Calculated properties

- InGeS$_3$ in No. 12, 2D form, 1L: rVV10 cleavage energy E$_{cl}$ 0.37 J/m^2
- HfPt2S6 in R-3, sheet, 2 layers: r2SCAN+D3(BJ)-ATM cleavage energy E$_{cl}$ 0.27 J/m^2
- MoSeTe in No. 58, 2D form, 1L: HSE06+D3 cleavage energy E$_{cl}$ 0.34 J/m^2
- SnSr$_2$I$_6$ in No. 12, 2D form, number of layers: 2: r2SCAN+D3(BJ) cleavage energy E$_{cl}$ 0.16 J/m^2
- ZrHf$_4$S$_8$Te$_2$ in No. 12, 2D form, 1L: r2SCAN+D3(BJ) cleavage energy E$_{cl}$ 0.25 J/m^2
- Nb$_3$Te$_2$ in No. 139, 2D form, 1L: r2SCAN+D3(BJ) cleavage energy E$_{cl}$ 0.60 J/m^2
- AlB$_2$N$_3$ in No. 193, 2D form, 1L: r2SCAN+rVV10 cleavage energy E$_{cl}$ 0.27 J/m^2
- Sb2SSeTe in C2/m, nanosheet, 2-layer: LDA cleavage energy E$_{cl}$ 0.23 J/m^2
- arsenious oxide in No. 4, 2D form, number of layers: 2: r2SCAN+D3(BJ)-ATM cleavage energy E$_{cl}$ 0.25 J/m^2
- SnNbS$_2$Se$_2$ in No. 12, 2D form, 1L: r2SCAN+D3(BJ) cleavage energy E$_{cl}$ 0.34 J/m^2
- MgSb$_2$F$_8$ in No. 12, 2D form, number of layers: 2: HSE06+D3 cleavage energy E$_{cl}$ 0.27 J/m^2
- HfSbSe$_4$ in No. 12, 2D form, number of layers: 4: r2SCAN+D3(BJ) cleavage energy E$_{cl}$ 0.34 J/m^2
- ScSe5 in Cmcm, sheet, 2 layers: r2SCAN+D3(BJ) (remark: doubtful) cleavage energy E$_{cl}$ 0.31 J/m^2
- Mo$_3$W$_2$Se$_{10}$ in No. 8, 2D form, number of layers: 2: PET-OMAD-S+D3(BJ) (machine-learned potential) cleavage energy E$_{cl}$ 0.90 J/m^2
- Ga2TeSe in C2/m, sheet, 1 layer: PET-OMAD-S+D3(BJ) (machine-learned potential) cleavage energy E$_{cl}$ 0.47 J/m^2
- TaHf$_2$S$_3$Te$_3$ in No. 8, 2D form, 1L: rVV10 cleavage energy E$_{cl}$ 0.38 J/m^2